G0W0@ωB97X-D3(BJ)//ωB97X-D3(BJ) predicts that gaseous TaF4(NiPr2) (name: (diisopropylamido)tetrafluorotantalum) (remark: not checked against measurements) has a binding energy of occupied level 7, counted from the highest, with levels of like energy grouped of 14.1 eV, a binding energy of occupied level 8, counted from the highest, with levels of like energy grouped of 14.2 eV, a binding energy of occupied level 9, counted from the highest, with levels of like energy grouped of 14.4 eV, a binding energy of occupied level 10, counted from the highest, with levels of like energy grouped of 14.7 eV, a binding energy of occupied level 11, counted from the highest, with levels of like energy grouped of 14.8 eV and a binding energy of occupied level 12, counted from the highest, with levels of like energy grouped of 15.3 eV.

G0W0@ωB97X-D3(BJ)//ωB97X-D3(BJ) gives gaseous InMe(NEtMe) (name: (ethylmethylamido)(methyl)indium) (remark: not checked against measurements) a binding energy of occupied level 7, counted from the highest, with levels of like energy grouped of 12.5 eV, a binding energy of occupied level 8, counted from the highest, with levels of like energy grouped of 13.2 eV, a binding energy of occupied level 9, counted from the highest, with levels of like energy grouped of 13.8 eV, a binding energy of occupied level 10, counted from the highest, with levels of like energy grouped of 14.2 eV, a binding energy of occupied level 11, counted from the highest, with levels of like energy grouped of 15.1 eV and a binding energy of occupied level 12, counted from the highest, with levels of like energy grouped of 15.6 eV.

G0W0@ωB97X-D3(BJ)//ωB97X-D3(BJ) gives gaseous NbCl5(C2H4) (name: pentachloro(ethylene)niobium) (remark: not checked against measurements) a binding energy of occupied level 7, counted from the highest, with levels of like energy grouped of 13.6 eV, a binding energy of occupied level 8, counted from the highest, with levels of like energy grouped of 14.1 eV, a binding energy of occupied level 9, counted from the highest, with levels of like energy grouped of 14.2 eV, a binding energy of occupied level 10, counted from the highest, with levels of like energy grouped of 15.7 eV, a binding energy of occupied level 11, counted from the highest, with levels of like energy grouped of 17.2 eV and a binding energy of occupied level 12, counted from the highest, with levels of like energy grouped of 20.4 eV.

G0W0@ωB97X-D3(BJ)//ωB97X-D3(BJ) gives gaseous SiMe3(NMe2) (name: (dimethylamino)trimethylsilane (DMATMS)) a binding energy of occupied level 7, counted from the highest, with levels of like energy grouped of 14.3 eV, a binding energy of occupied level 8, counted from the highest, with levels of like energy grouped of 15.0 eV, a binding energy of occupied level 9, counted from the highest, with levels of like energy grouped of 15.2 eV, a binding energy of occupied level 10, counted from the highest, with levels of like energy grouped of 15.5 eV and a binding energy of occupied level 11, counted from the highest, with levels of like energy grouped of 16.7 eV.

G0W0@ωB97X-D3(BJ)//ωB97X-D3(BJ) gives gaseous PH2(CF3) (name: (trifluoromethyl)phosphine) a binding energy of occupied level 7, counted from the highest, with levels of like energy grouped of 18.6 eV.

G0W0@ωB97X-D3(BJ)//ωB97X-D3(BJ) predicts that gaseous CF3COMe (name: 1,1,1-trifluoroacetone) has a binding energy of occupied level 7, counted from the highest, with levels of like energy grouped of 16.5 eV, a binding energy of occupied level 8, counted from the highest, with levels of like energy grouped of 17.3 eV, a binding energy of occupied level 9, counted from the highest, with levels of like energy grouped of 17.4 eV and a binding energy of occupied level 10, counted from the highest, with levels of like energy grouped of 18.3 eV.

G0W0@ωB97X-D3(BJ)//ωB97X-D3(BJ) gives gaseous Sb(SiH3)2 (name: bis(silyl)antimony) (remark: not checked against measurements) a binding energy of occupied level 7, counted from the highest, with levels of like energy grouped of 12.9 eV, a binding energy of occupied level 8, counted from the highest, with levels of like energy grouped of 15.6 eV, a binding energy of occupied level 9, counted from the highest, with levels of like energy grouped of 16.2 eV, a binding energy of occupied level 10, counted from the highest, with levels of like energy grouped of 17.7 eV, a binding energy of occupied level 11, counted from the highest, with levels of like energy grouped of 18.8 eV and a binding energy of occupied level 12, counted from the highest, with levels of like energy grouped of 19.0 eV.

G0W0@ωB97X-D3(BJ)//ωB97X-D3(BJ) gives gaseous SiH3(NSi2H6) (name: trisilylamine (TSA)) a binding energy of occupied level 7, counted from the highest, with levels of like energy grouped of 17.1 eV and a binding energy of occupied level 8, counted from the highest, with levels of like energy grouped of 18.7 eV.